Calculated properties

MgLi2H4 in I4/mmm, tetragonal; r²SCAN+rVV10; theoretical density 1.07 g/cm³; decomposition energy (negative if stable) 36 meV/atom; cohesion energy 2.41 eV atom⁻¹
chalcopyrite AgAlSe2 in I-42d; DFT-r2SCAN; theoretical density 4.94 g/cm³; decomposition energy (negative if stable) -49 meV/atom; cohesion energy 3.62 eV atom⁻¹ [measured: density 5.07 g/cm³ (chalcopyrite, X-ray)]
PtLuP in P-6m2, hexagonal; DFT-r2SCAN; theoretical density 12.22 g/cm³; cohesion energy 5.88 eV atom⁻¹; density of states at the Fermi level 0.324 per eV per atom
δ-NbN; DFT-r2SCAN; theoretical density 8.27 g/cm³; decomposition energy (negative if stable) 231 meV/atom; cohesion energy 6.72 eV atom⁻¹; density of states at the Fermi level 0.43 per eV per atom [measured: density 8.4 g/cm³ (fcc, 298 K), cohesive energy 7.405 eV per atom (NaCl type)]
Th3AlBr3 in Pm-3m, cubic; DFT-PBEsol; theoretical density 7.63 g/cm³; density of states at the Fermi level 1.67 per eV per atom
Mg3P2 in Ia-3, cubic; DFT-r2SCAN; theoretical density 2.07 g/cm³; decomposition energy (negative if stable) -212 meV/atom; cohesion energy 3.20 eV atom⁻¹ [measured: density 2.06 g/cm³ (cubic, anti-Mn2O3 type)]
AlKBr4 in Pnna, orthorhombic; DFT-r2SCAN; theoretical density 3.11 g/cm³; decomposition energy (negative if stable) -46 meV/atom; cohesion energy 3.22 eV atom⁻¹
PdBe2S3 in P-4m2, tetragonal; DFT-r2SCAN; theoretical density 3.85 g/cm³; decomposition energy (negative if stable) 21 meV/atom; cohesion energy 4.38 eV atom⁻¹
KSbBr2F4 in P42/m; DFT-r2SCAN; theoretical density 3.13 g/cm³; decomposition energy (negative if stable) 26 meV/atom; cohesion energy 3.32 eV atom⁻¹
PdHfAs in P-62m, hexagonal; DFT-r2SCAN; theoretical density 11.73 g/cm³; decomposition energy (negative if stable) 111 meV/atom; cohesion energy 5.27 eV atom⁻¹; density of states at the Fermi level 0.55 per eV per atom
BeZrB in P63/mmc, hexagonal; DFT-r2SCAN; theoretical density 5.25 g/cm³; decomposition energy (negative if stable) 20 meV/atom; density of states at the Fermi level 0.37 per eV per atom
PbBiOF3 in Pmm2; r²SCAN+rVV10; theoretical density 8.49 g/cm³; decomposition energy (negative if stable) 111 meV/atom; cohesion energy 4.05 eV atom⁻¹